{"formula": "AlAgNaBS4", "sg": "C2, no. 5", "xc": "DFT-PBEsol", "remark": "doubtful: the cell and its end members may not have kept one structure", "energy of mixing from Ag2AlBS4 and Na2AlBS4 in the I-4 structure [meV/atom]": 39.73}